First-principles data

CH2CHCC adsorbed on Ru(10-15) was studied in r2SCAN+rVV10//rev-vdW-DF2 (remark: the same calculation in rev-vdW-DF2 missed its lab check), where its ΔEf [CH4(g)/H2(g) reference] equals 3.22 eV.

the Ti(HF)NF adsorbate on the N/Ti-terminated TiN(100) facet was studied in optB88-vdW//rev-vdW-DF2 (remark: the same calculation in rev-vdW-DF2 missed its lab check; some starts fell apart, so it may be short-lived), where its formation energy (reference phases: Ti(s), HF(g), NH3(g), H2(g)) equals -2.55 eV.